When Li_Be in trigonal BeZnSeTe (P3m1) (1/9 substitution) is calculated with GGA-PBEsol (remark: doubtful), the total magnetic moment per cell is 0.442 μ_B and the highest spin moment of any atom is 0.043 μ_B. We ran GGA-PBE on a neutral Al-on-Co antisite in Mn2CoAl (F-43m) (32-atom cell) (remark: doubtful: the moment doesn't fit the electron count, so bands are partly filled on this k-mesh) and found that its total magnetic moment per cell is 53.69 μ_B and its highest spin moment of any atom is 3.039 μ_B. We ran GGA-PBE on a neutral N vacancy (site 2 of 2) in beta-Si3N4 (P63/m) (28-atom cell) (remark: doubtful) and found that its total magnetic moment per cell is 0.491 μ_B and its highest spin moment of any atom is 0.031 μ_B. When V_In^{×} in trigonal InGa3Se4 (P3m1) (periodic cell with 32 atoms) is calculated with PBE+D3 (remark: doubtful: the moment doesn't fit the electron count, so bands are partly filled on this k-mesh), the total magnetic moment per cell is 0.778 μ_B and the highest spin moment of any atom is 0.236 μ_B. When Pb_Al in tetragonal SrLaAlO4 (I4mm) (1/5 substitution) is calculated with GGA-PBE, the total magnetic moment per cell is 0.999 μ_B and the highest spin moment of any atom is 0.269 μ_B. We ran HSE on Ti_Ta in orthorhombic Ta2O5 (Cmmm) (1/8 substitution) (remark: doubtful) and found that its total magnetic moment per cell is 0.500 μ_B and its highest spin moment of any atom is 0.082 μ_B. We ran GGA-PBEsol on Ge substituting for Ga (site 1 of 4) in Ga4Al3PAs6 (R3m) (25% Ge) (remark: doubtful) and found that its total magnetic moment per cell is 0.080 μ_B and its highest spin moment of any atom is 0.024 μ_B. When P_S in rhombohedral Pb2SSe (R-3m) (25% P doping) is calculated with r²SCAN (remark: doubtful), the total magnetic moment per cell is 0.231 μ_B and the highest spin moment of any atom is 0.033 μ_B. When F_O (5-fold site) in monoclinic RbNaH2O2 (Pm) ((001) biaxial strain ε∥ = +1% (ordered-cell indexing), 25% F) is calculated with PBE+D3(BJ) (remark: doubtful), the total magnetic moment per cell is 0.000 μ_B and the highest spin moment of any atom is 0.000 μ_B. When a neutral B vacancy in KBBF (KBe2BO3F2) (R32) (36-atom cell) is calculated with revPBE, the total magnetic moment per cell is 3 μ_B and the highest spin moment of any atom is 0.515 μ_B. We ran PBE+D2 on O substituting for F in InHF2 (P4/mmm) (25% O) and found that its total magnetic moment per cell is 0.991 μ_B and its highest spin moment of any atom is 0.779 μ_B. When Cd_Ni in perovskite KNiF3 (1/6 substitution) is calculated with SCAN, the total magnetic moment per cell is 2 μ_B and the highest spin moment of any atom is 1.746 μ_B. When V_N^{×} (next to 1 Ge and 2 Si) in tetragonal GeSi5N8 (I-4) (periodic cell with 28 atoms) is calculated with revPBE, the total magnetic moment per cell is 1 μ_B and the highest spin moment of any atom is 0.298 μ_B. We ran GGA-PBE on Zn_Al in rhombohedral In2GaAlO6 (R3) (1/4 substitution) and found that its total magnetic moment per cell is 0.999 μ_B and its highest spin moment of any atom is 0.074 μ_B. When V_Mg^{×} (site 3 of 3) in monoclinic Mg6ZnO7 (C2/m) (periodic cell with 42 atoms) is calculated with r²SCAN, the total magnetic moment per cell is 2 μ_B and the highest spin moment of any atom is 0.296 μ_B. When Cl_O in calcite-type CrBO3 (8.33% Cl doping) is calculated with GGA-PBEsol, the total magnetic moment per cell is 13 μ_B and the highest spin moment of any atom is 3.215 μ_B.